Formula & Symmetry & Case & Theory & Result \\
\hline
BaAlH$_{5}$ & Pna2$_{1}$ & valence-band holes & r2SCAN+SOC & maximum power factor divided by relaxation time at 300 K 7.4 ×10¹⁰ W/(m K² s); maximum power factor divided by relaxation time at 600 K 19 ×10¹⁰ W/(m K² s); maximum power factor divided by relaxation time at 900 K 30 ×10¹⁰ W/(m K² s) \\
InP$_{4}$N$_{7}$ & Pmn2$_{1}$ & valence-band holes & HSE06+SOC & Seebeck coefficient (1e+18 cm⁻³ doping, 900 K) 774 μV/K; Seebeck coefficient (1e+19 cm⁻³ doping, 900 K) 575 μV/K; Seebeck coefficient (1e+20 cm⁻³ doping, 900 K) 377 μV/K; Seebeck coefficient (1e+21 cm⁻³ doping, 900 K) 182 μV/K \\